Simulation summary

A defect pair of nitrogen incorporated on the arsenic sublattice and a gallium-site vacancy in cubic GaAs (charge -1, spin 1, about Cs symmetry, nucleus: As with 3 Ga at 2.44 to 2.46 Å, with the most spin, mean of 2 alike) was studied in r²SCAN on HSE06 geometries, where its quadrupole coupling eQVzz/h of ⁷⁵As equals 58.6 MHz and its net spin on the atom (in its Voronoi cell) equals 0.405 electrons.